First-principles data

Calculations on a C atom (in C8H20N2OTa; bonded to 3 H and C; C-C 1.53 Å; one of 4 alike) of the adsorbed product of the step O-Ta(NtBu)(NEt2)2* + H2O → O-Ta(NtBu)(NEt2)(OH)* + HNEt2 (earlier: Ta(NtBu)(NEt2)3 binds at O-H and loses NEt2 as HNEt2) on amorphous Ta2O5 with 4.7 OH per nm² (coverage 0.79 per nm²) with r2SCAN+rVV10 (remark: one small patch, and a learned potential made the glass; the surface is metastable, as it has a lower form; the product may have lower forms) yield a C–H bond length of 1.09 Å and a height z (z = 0 at the top heavy atom of the adsorbate-free surface) of -0.9 Å.
With r2SCAN+rVV10, we obtain for a C atom (bonded to H and 2 C, and to W of the surface) of intact adsorbed HfCp(NMe2)3 on bare W(110) (coverage 0.88 per nm²) (remark: partly dissociated, with a bond stretched by over 18%) a C–H bond length of 1.08 Å, a smallest bond length d(C–C) of 1.49 Å, a largest bond length d(C–C) of 1.51 Å, a r(C_ads–W_surf) of 2.26 Å and a height z (z = 0 at the top heavy atom of the adsorbate-free surface) of 2.1 Å.
With r2SCAN+rVV10, we obtain for a C atom (bonded to 3 H and C) of intact adsorbed EtSH on clean In0.5Ga0.5As(110) surface (coverage 0.69 per nm²) (remark: the alloy is an ordered stand-in) a C–H bond length of 1.09 Å, a carbon–carbon bond length of 1.51 Å and a height z (z = 0 at the top heavy atom of the adsorbate-free surface) of 3.2 Å.
Calculations on a C atom (bonded to 2 H, C and Al, and to Ga of the surface) of intact adsorbed AlEt3 on clean GaAs(110) surface (coverage 0.74 per nm²) with r2SCAN+rVV10 (remark: partly dissociated, with a bond stretched by over 18%) yield a C–H bond length of 1.10 Å, a carbon–carbon bond length of 1.53 Å, a C–Al bond length of 2.32 Å, a r(C_ads–Ga_surf) of 2.07 Å and a height z (z = 0 at the top heavy atom of the adsorbate-free surface) of 1.3 Å.
Calculations on a C atom (in C4H10Ga; bonded to 3 H and C; 2.4 Å above the adsorbate-free surface's top heavy atom) of reacted GaEt3 (split into C4H10Ga (on O) and C2H5 (on Ga)) on clean β-Ga2O3(010) slab (coverage 0.73 per nm²) with r2SCAN+rVV10 (remark: the surface is metastable, as it has a lower form; other products may be lower) yield a C–H bond length of 1.09 Å and a carbon–carbon bond length of 1.53 Å.
With r2SCAN+rVV10, we obtain for a C atom (in CH3; bonded to 3 H, and to P of the surface) of reacted InMe3 (split into C2H6In (on In and P) and CH3 (on P)) on clean InP(110) surface (coverage 0.68 per nm²) (remark: other products may be lower) a C–H bond length of 1.09 Å, a r(C_ads–P_surf) of 1.86 Å and a height z (z = 0 at the top heavy atom of the adsorbate-free surface) of 1.1 Å.
With r2SCAN+rVV10, we obtain for a C atom (in a molecule with no bond to the surface; bonded to H, 2 C and Ru; C-C 1.42 to 1.43 Å, C-Ru 2.19 Å; one of 2 alike) of intact adsorbed tricarbonyl(1,3-cyclohexadiene)ruthenium on amorphous Al2O3 with a surface OH density of 7.2 nm⁻² (coverage 0.90 per nm²) (remark: one small patch, and a learned potential made the glass; the surface is metastable, as it has a lower form) a C–H bond length of 1.08 Å and a height z (z = 0 at the top heavy atom of the adsorbate-free surface) of 2.9 Å.
Calculations on a C atom (bonded to H and 2 C, and to Ga of the surface) of intact adsorbed hexafluoroacetylacetone (enol) on clean GaN(10-10) surface (coverage 1.01 per nm²) with r2SCAN+rVV10 (remark: at best metastable, as a reacted form is lower) yield a C–H bond length of 1.09 Å, a smallest bond length d(C–C) of 1.41 Å, a largest bond length d(C–C) of 1.57 Å, a r(C_ads–Ga_surf) of 2.13 Å and a height z (z = 0 at the top heavy atom of the adsorbate-free surface) of 2.0 Å.
Calculations on a C atom (in C12H28HfO4; bonded to 3 H and C; one of 8 alike) of reacted Hf(OiPr)4 (split into C9H21HfO3 (on O) and C3H7O (on Si)) on amorphous SiO2 with a surface OH density of 4.1 nm⁻² (coverage 0.34 per nm²) with r2SCAN+rVV10 (remark: one small patch, and a learned potential made the glass; the surface is metastable, as it has a lower form; other products may be lower) yield a C–H bond length of 1.09 Å, a carbon–carbon bond length of 1.52 Å and a height z (z = 0 at the top heavy atom of the adsorbate-free surface) of 4.2 Å.
With r2SCAN+rVV10, we obtain for a C atom (in C4H10Al; bonded to 2 H, C and Al; one of 2 alike) of the adsorbed product of the step O-H* + AlEt3 → O-AlEt2* + C2H6 on hydroxylated hexagonal La2O3(0001), with 10.0 OH per nm² (coverage 0.83 per nm²) (remark: one of several forms of this termination; the surface is metastable, as it has a lower form; the product may have lower forms) a C–H bond length of 1.10 Å, a carbon–carbon bond length of 1.54 Å, a C–Al bond length of 2.00 Å and a height z (z = 0 at the top heavy atom of the adsorbate-free surface) of 2.3 Å.
Calculations on a C atom (in C4H12NSi; bonded to 3 H and C; one of 2 alike) of the adsorbed product of the step SiH2(NEt2)2 → SiH2(NEt2)* + NEt2* on bare w-ZnO(10-10) (coverage 0.75 per nm²) with r2SCAN+rVV10 (remark: the product may have lower forms) yield a C–H bond length of 1.09 Å, a carbon–carbon bond length of 1.52 Å and a height z (z = 0 at the top heavy atom of the adsorbate-free surface) of 2.6 Å.
With r2SCAN+rVV10, we obtain for a C atom (bonded to 2 H, C and Ga, and to Zr of the surface) of intact adsorbed GaEt3 on bare monoclinic ZrO2(-111) (coverage 0.75 per nm²) a C–H bond length of 1.10 Å, a carbon–carbon bond length of 1.53 Å, a C–Ga bond length of 2.06 Å, a r(C_ads–Zr_surf) of 2.86 Å and a height z (z = 0 at the top heavy atom of the adsorbate-free surface) of 1.9 Å.
Calculations on a C atom (bonded to 2 H, C and S) of intact adsorbed HexSH on bare Cu(111) (coverage 0.67 per nm²) with r2SCAN+rVV10 yield a C–H bond length of 1.09 Å, a carbon–carbon bond length of 1.52 Å, a C–S bond length of 1.84 Å and a height z (z = 0 at the top heavy atom of the adsorbate-free surface) of 3.5 Å.
Calculations on a C atom (bonded to 3 H and O) of intact adsorbed MeOH on clean (11-20) surface of the 4H polytype of SiC (coverage 0.93 per nm²) with r2SCAN+rVV10 (remark: at best metastable, as a reacted form is lower) yield a C–H bond length of 1.09 Å, a C–O bond length of 1.45 Å and a height z (z = 0 at the top heavy atom of the adsorbate-free surface) of 2.4 Å.
Calculations on a C atom (in C14H17Ru; bonded to H and 2 C, and to 3 Ta of the surface) of reacted Ru(EtCp)2 (split into C14H17Ru (on Ta) and H (on Ta)) on uncovered (110) face of tantalum (coverage 0.81 per nm²) with r2SCAN+rVV10 (remark: other products may be lower) yield a C–H bond length of 1.13 Å, a smallest bond length d(C–C) of 1.50 Å, a largest bond length d(C–C) of 1.51 Å, a minimum adsorbate–substrate bond length d(C–Ta) of 2.30 Å, a d_max(C–Ta) to the surface of 2.59 Å and a height z (z = 0 at the top heavy atom of the adsorbate-free surface) of 1.7 Å.
With r2SCAN+rVV10, we obtain for a C atom (bonded to H, 2 C and Ru; one of 3 alike) of intact adsorbed (benzene)(1,3-cyclohexadiene)ruthenium on uncovered (110) face of molybdenum (coverage 0.89 per nm²) (remark: partly dissociated, with a bond stretched by over 18%) a C–H bond length of 1.09 Å, a smallest bond length d(C–C) of 1.39 Å, a largest bond length d(C–C) of 1.51 Å, a C–Ru bond length of 2.33 Å and a height z (z = 0 at the top heavy atom of the adsorbate-free surface) of 4.2 Å.
With r2SCAN+rVV10, we obtain for a C atom (in C9H16HfN2; bonded to 2 H, N and Hf) of the adsorbed product of the step O-Hf(C5H5)(NMe2)2* + O → O-Hf(C5H5)(NMe2)(NMeCH2)* + OH (earlier: HfCp(NMe2)3 binds at O-H and loses NMe2 as HNMe2) on monoclinic HfO2(-111) hydroxylated to 2.3 bridged and 2.3 terminal OH groups/nm² (coverage 0.76 per nm²) (remark: the product may have lower forms) a C–H bond length of 1.08 Å, a C–N bond length of 1.38 Å, a C–Hf bond length of 2.51 Å and a height z (z = 0 at the top heavy atom of the adsorbate-free surface) of 1.1 Å.
With r2SCAN+rVV10, we obtain for a C atom (bonded to 3 H and Al) of intact adsorbed AlMeCl2 on bare CoSi2(111), ending in a Si-Co-Si trilayer (coverage 0.91 per nm²) (remark: at best metastable, as a reacted form is lower) a C–H bond length of 1.09 Å, a C–Al bond length of 1.94 Å and a height z (z = 0 at the top heavy atom of the adsorbate-free surface) of 3.3 Å.
With r2SCAN+rVV10, we obtain for a C atom (in C12H9Co2O6; bonded to 3 H and C; one of 3 alike) of reacted dicobalt hexacarbonyl tert-butylacetylene (split into C12H9Co2O6 (on Pt) and H (on Pt)) on uncovered (111) face of platinum (coverage 0.94 per nm²) (remark: other products may be lower) a C–H bond length of 1.09 Å, a carbon–carbon bond length of 1.54 Å and a height z (z = 0 at the top heavy atom of the adsorbate-free surface) of 4.2 Å.
With r2SCAN+rVV10, we obtain for a C atom (bonded to 3 H and Al) of intact adsorbed AlMeCl2 on Si(100)-(2×1), with one OH and one H on each dimer, and every OH on the same side of the row (coverage 0.85 per nm²) (remark: the surface is metastable, as it has a lower form) a C–H bond length of 1.09 Å, a C–Al bond length of 1.93 Å and a height z (z = 0 at the top heavy atom of the adsorbate-free surface) of 2.9 Å.
Calculations on a C atom (in C2H2; bonded to H and C, and to Ge of the surface) of reacted C2H2 (inserted into a surface Ge-Si bond) on Si0.5Ge0.5(100)(2×1) surface with one hydrogen atom bonded to each end of every dimer (coverage 0.82 per nm²) with r2SCAN+rVV10 (remark: one random arrangement of the alloy; other products may be lower) yield a C–H bond length of 1.09 Å, a carbon–carbon bond length of 1.34 Å, a r(C_ads–Ge_surf) of 1.95 Å and a height z (z = 0 at the top heavy atom of the adsorbate-free surface) of 1.6 Å.
With r2SCAN+rVV10, we obtain for a C atom (in CHO2; bonded to H and 2 O) of the adsorbed product of the step OH* + HCOOH → O2CH* + H2O on rutile SnO2(110) bearing terminal and bridging OH at 4.7 and 4.7 nm⁻² respectively (coverage 0.78 per nm²) (remark: the product may have lower forms) a C–H bond length of 1.10 Å, a smallest bond length d(C–O) of 1.23 Å, a maximum bond distance r_max(C–O) of 1.29 Å and a height z (z = 0 at the top heavy atom of the adsorbate-free surface) of 1.1 Å.
With r2SCAN+rVV10, we obtain for a C atom (bonded to 3 H and Al) of intact adsorbed AlMeCl2 on Ru(0001) with a quarter monolayer of atomic oxygen adsorbed at hcp hollows in a (2×2) arrangement (coverage 0.99 per nm²) a C–H bond length of 1.09 Å, a C–Al bond length of 1.92 Å and a height z (z = 0 at the top heavy atom of the adsorbate-free surface) of 3.4 Å.
Calculations on a C atom (in C6H14N; bonded to H, N and 2 C; C-N 1.48 Å, C-C 1.53 Å) of the adsorbed product of the step SiH3* → SiH2* + H* (earlier: SiH3(NiPr2) dissociates at its bond to NiPr2) on clean anatase TiO2(101) (coverage 0.86 per nm²) with r2SCAN+rVV10 (remark: the product may have lower forms) yield a C–H bond length of 1.09 Å and a height z (z = 0 at the top heavy atom of the adsorbate-free surface) of 2.1 Å.